Computed values

PBEsol predicts that polar orthorhombic (Pca21) HfO2 with Be on 3.12% of the cation sites and compensating vacancies on 1.56% of the O sites ((111) film at -2% biaxial strain, one quasi-random Hf31BeO63 cell, single domain, axis 1 the long one and 3 along the polarization as counted from fluorite) (remark: not checked against measurements) has a piezoelectric constant d33,f of a clamped film (along its normal) of -2.42 pm/V.

r2SCAN gives Hf0.5Zr0.5O2 (polar orthorhombic, Pca2_1) co-doped with Gd on 6.25% and Ti on 3.12% of cation sites, with charge-compensating vacancies on 1.56% of the O sublattice (stress-free, one quasi-random Zr15Hf14Gd2TiO63 cell, single domain, axis 1 the long one and 3 along the polarization as counted from fluorite) (remark: not checked against measurements; functionals disagree widely) a piezoelectric constant d33,f of a clamped film (along c) of -3.42 pm/V.

PBEsol predicts that ZrO2 (polar orthorhombic Pca2₁) doped with Nd on 6.25% of the cation sublattice and charge-balanced by vacancies on 1.56% of O sites ((111) film at -2% biaxial strain, one quasi-random Zr30Nd2O63 cell, single domain, axis 1 the long one and 3 along the polarization as counted from fluorite) (remark: not checked against measurements; functionals disagree widely) has a piezoelectric constant d33,f of a clamped film (along its normal) of -4.61 pm/V.